When an individual Mn atom on an uncovered NiAl(110) substrate (no reaction with the surface) is calculated with r²SCAN+rVV10 (remark: this method missed its lab check), the adsorption energy relative to the isolated gas-phase atom (positive = exothermic) is 2.92 eV.

We ran PBEsol on a single Zn adatom on α-cristobalite SiO2(101) with 2.4 OSiMe3 and 2.4 OH per nm² (no reaction with the surface) (remark: the same calculation in r2SCAN+rVV10 missed its lab check; an atom lies within the surface) and found that its adsorption energy relative to the isolated gas-phase atom (positive = exothermic) is 0.07 eV.

We ran HSE06+D3(BJ)//r²SCAN+rVV10 on a single Ta adatom on bare rutile TiO2(110) (no reaction with the surface) (remark: the same calculation in r2SCAN+rVV10 missed its lab check; rests on an intact structure that is metastable against reacting with the surface; the program warned about an electronic state; depends on the slab's thickness) and found that its adsorption energy relative to the isolated gas-phase atom (positive = exothermic) is 5.13 eV.